First-principles data

According to RPBE//rev-vdW-DF2, N2 adsorbed on Ir(111) precovered with 9.7 O per nm² (1.03 nm² cell) (remark: the same calculation in rev-vdW-DF2 missed its lab check on clean surfaces; the search may have missed a lower arrangement of the layer; it binds differently on the clean surface) has a change in adsorption energy from the clean surface (positive if weaker) of 0.24 eV.
At the HSE level, V_O near an interface of HfO2/SiO2/Si(110) (1.2 Å deep in a-SiO2 from interface 1 with the top (110) surface of Si, 2-fold Si-coordinated site) (remark: one site in one model; this method missed its lab check) shows an isotropic Si-29 hyperfine coupling of the atom with the most spin (charge state -1) of -536.1 MHz.
According to r²SCAN+rVV10, W(110), with half a layer of O in threefold hollows (2×1), after adsorbing 10.6 Cl per nm² (1.13 nm² cell) (remark: a rebuilt layer, which a real surface needn't reach) has a mean Bader charge before the modification (lifted surface W bonded to 5 Cl of the added atoms) of 0.38 e, a mean Bader charge after the modification (lifted surface W bonded to 5 Cl of the added atoms) of 2.63 e, a mean length of the intact back bonds to O before the modification (lifted surface W bonded to 5 Cl of the added atoms) of 2.038 Å and a mean length of the intact back bonds to O after the modification (lifted surface W bonded to 5 Cl of the added atoms) of 1.839 Å.
According to r²SCAN, ordered Al-for-Cu substitution (1 per 16 Cu sites) in Cu (Fm-3m, #225) (neutral Cu15Al cell, space group Im-3m) (remark: good to about 1 Å³) has a volume change per Al atom (from the pure host) of 2.6 Å³.
At the r²SCAN level, a Zn atom (bonded to 4 O; 3.90 Å from the defect) at an O vacancy (charge +2; the missing O was bonded to 1 Ga and 3 Zn; nearest metals Zn at 2.3 Å, Zn at 2.4 Å, Zn at 2.5 Å, Ga at 3.1 Å and Zn at 3.4 Å) in amorphous Ga-Zn oxide (Ga:Zn = 1:5) (remark: such values missed their lab check; a learned potential made the glass; includes a lasting rearrangement of the glass) shows a quadrupole coupling C_Q of ⁶⁷Zn of 16.9 MHz and a field-gradient asymmetry η of 0.79.
According to r²SCAN, the carbon–tungsten complex (C_{S}–W_{Mo}) in 2H-MoS2 (2H polytype, at the measured lattice, charge 0, Cs symmetry, local vibrational mode: the 2nd highest of 3) has a harmonic wavenumber of 617 cm-1 and a harmonic wavenumber (¹³C in place of ¹²C at the defect's C) of 595 cm-1.
According to RPBE//rev-vdW-DF2, Al(CH3)F(ads) → AlF(ads) + CH3(ads) on Rh(100) (remark: no saddle was found on the path) has an energy of the proposed path's top above the adsorbed reactant of 0.00 eV.
According to LAK with a full core hole on r²SCAN geometries, an O atom (of a hydroxyl; neighbours In at 2.18 Å (which has 6 O), In at 2.19 Å (6 O); H at 0.970 Å; 0.97 Å from the defect) at interstitial H (charge +1; as a hydroxyl; nearest metals In at 2.7 Å, In at 2.8 Å, Zn at 2.9 Å, Zn at 2.9 Å and Ga at 3.1 Å) in amorphous oxide with a metal composition of In:Ga:Zn = 1:1:2 (remark: such values missed their lab check; a learned potential made the glass) has a shift of the onset of the O K-edge absorption (relative to the same atom without the defect) of 1.94 eV and a shift of the centroid of the O K-edge absorption (relative to the same atom without the defect) of 0.86 eV.